Compound	Symmetry	Method	Result
rhombohedral AmF6Fr	R-3, #148	r2SCAN shifted to the HSE06 gap	ordinary refractive index at 589 nm 1.60; index of refraction for c-polarized light (589 nm) 1.62
orthorhombic BiInSn2Te5	Cmc2_1, #36	r2SCAN+rVV10 shifted to the HSE06 gap	refractive index along the a axis at 589 nm 5.59; RI at 589 nm (along b) 5.64; index of refraction for c-polarized light (589 nm) 5.16
monoclinic O4ScU	P2_1/c, #14	r2SCAN+U shifted to the HSE06 gap	refractive index at 589 nm at 24° to the c axis 2.06; RI at 589 nm (along b) 2.07; refractive index at 589 nm for light polarized at 46° to a 2.23
triclinic O8TiV3	P1, #1	r2SCAN+U shifted to the HSE06 gap	index of refraction at 35° to the b-axis for a wavelength of 589 nm 2.40; refractive index at 589 nm at 22° to the c axis 2.62; refractive index at 589 nm for light polarized at 59° to a 2.75
orthorhombic TaC2H6SeCl5	Cmc2_1, #36	r2SCAN+rVV10 shifted to the HSE06 gap	refractive index along the a axis at 589 nm 2.03; RI at 589 nm (along b) 1.95; index of refraction for c-polarized light (589 nm) 2.00
trigonal CrF6MnNa	P321, #150	r2SCAN+U shifted to the HSE06 gap	ordinary refractive index at 589 nm 1.50; index of refraction for c-polarized light (589 nm) 1.48
triclinic CaCoO3	P-1, #2	r2SCAN+U shifted to the HSE06 gap	refractive index at 589 nm at 60° to the c axis 2.42; index of refraction at 28° to the b-axis for a wavelength of 589 nm 2.48; refractive index at 589 nm for light polarized at 9° to a 2.81
orthorhombic BaGe4Rh2S6	Pbca, #61	r2SCAN shifted to the HSE06 gap	refractive index along the a axis at 589 nm 4.22; RI at 589 nm (along b) 3.73; index of refraction for c-polarized light (589 nm) 3.70
triclinic Cs2O14Pu3Se2	P-1, #2	r2SCAN shifted to the HSE06 gap	refractive index at 589 nm at 9° to the c axis 1.88; index of refraction at 48° to the b-axis for a wavelength of 589 nm 1.94; refractive index at 589 nm for light polarized at 25° to a 2.00
K2AgAuO4	Amm2	r2SCAN shifted to the HSE06 gap	refractive index along the a axis at 589 nm 2.34; RI at 589 nm (along b) 1.63; index of refraction for c-polarized light (589 nm) 2.15
Al2Se2BrCl	Cm	r2SCAN+rVV10 shifted to the HSE06 gap	refractive index at 589 nm at 46° to the c axis 2.04; refractive index at 589 nm for light polarized at 18° to a 2.08; RI at 589 nm (along b) 2.12
InSbS3	C2/m	r2SCAN+rVV10 shifted to the HSE06 gap	refractive index at 589 nm for light polarized at 39° to a 3.12; RI at 589 nm (along b) 3.61; refractive index at 589 nm at 36° to the c axis 3.83